DFT results

crystal, symmetry, system, theory, result
K3SiTe3, C2/m, -, the RPA on formation and cohesion (on r²SCAN's orbitals), ΔE_f^RPA -0.98 eV/atom
tetragonal intermetallic MgFePt6, P4/mmm, (111)-oriented surface, r²SCAN, vacuum work function 4.83 eV
monoclinic magnesium zinc sulfide Mg2ZnS3, Cc, -, HSE06, calculated minimum direct band gap 4.14 eV
rhombohedral Sr2O(CN2), R-3m, -, "diffusion Monte Carlo on cohesion (with LDA's fixed nodes, against r²SCAN)", diffusion Monte Carlo correction to the cohesive energy -0.05 eV/atom
hexagonal molybdenum nitride Mo4N3, P6_3/mmc, -, r²SCAN, density 9.28 g cm⁻³; formation energy with respect to competing phases 40 meV atom⁻¹; E_coh per atom 5.70 eV/atom; DOS(E_F) 0.44 per eV per atom
cubic manganese cobalt silicide Mn3Co4Si, Im-3m, -, r²SCAN, magnetization M 1.63 μB per atom
monoclinic zirconium vanadium oxide ZrVO4, P2/c, -, PBEsol+DMFT at 600 K, magnetic-ion contribution to the states at the poorer edge of the DMFT gap (0 if there is no gap or a wide band sets it) 81 %
orthorhombic yttrium indium oxide, -, -, r²SCAN, E_f -2.82 eV/atom